{"formula": "InAlAsBi", "sg": "No. 8", "xc": "DFT-PBE", "volume [Å³/atom]": 31.3}
{"formula": "CdCuAl4O8", "sg": "No. 216", "xc": "DFT (r2SCAN)", "calculated band gap [eV]": 0.00}